## hexagonal V4InC2Sb in P-6m2, (11-20) face, 6.1 Å slab
HSE06 results
density of states within about 0.2 eV of the Fermi level: 0.429 states/eV per atom

## hexagonal close-packed ruthenium, (10-11) face, 8.2 Å slab
LDA results
density of states within about 0.2 eV of the Fermi level: 1.146 states/eV per atom

## tetragonal ZrWCoSi2 in I-4m2, (100) face, 5.6 Å slab
BLYP results
density of states within about 0.2 eV of the Fermi level: 0.898 states/eV per atom
spin polarisation near the Fermi level: 1.23 %
largest spin moment on one atom: 0.356 μB

## hexagonal scandium polonide in P63/mmc, (11-20) face, 4.0 Å slab
BEEF-vdW results
density of states within about 0.2 eV of the Fermi level: 1.062 states/eV per atom

## Sc3NiAl3Si2, (10-10) surface slab, ~11 Å thick, indexed on the ordered crystal's axes, outermost Sc replaced by Ti
mBEEF results
density of states within about 0.2 eV of the Fermi level: 0.534 states/eV per atom

## Pd7Cu4In in P-1, (001) surface, 19.8 Å film
r2SCAN+SOC results
density of states within about 0.2 eV of the Fermi level: 0.425 states/eV per atom

## V4GeSiN2 in P-6m2, (11-20) surface, 4.4 Å film
r2SCAN results
density of states within about 0.2 eV of the Fermi level: 0.681 states/eV per atom

## TiTa in P4/nmm, (100) surface, 14.7 Å film
SG4 results
density of states within about 0.2 eV of the Fermi level: 1.612 states/eV per atom

## tetragonal Mo2CoNi in I4/mmm, (100) face, 5.5 Å slab
r2SCAN results
density of states within about 0.2 eV of the Fermi level: 0.814 states/eV per atom
spin polarisation near the Fermi level: -0.53 %
largest spin moment on one atom: 1.659 μB

## monoclinic PtGeSb in P21/c, (010) face, 9.7 Å slab
SG4 results
density of states within about 0.2 eV of the Fermi level: 0.473 states/eV per atom

## LaZn4 in Cmcm, (110) surface, 15.9 Å film
HSE06 results
density of states within about 0.2 eV of the Fermi level: 0.466 states/eV per atom

## trigonal Fe3Co5 in P3m1
r2SCAN results
density of states within about 0.2 eV of the Fermi level: 0.794 states/eV per atom
spin polarisation near the Fermi level: -68.30 %
largest spin moment on one atom: 2.840 μB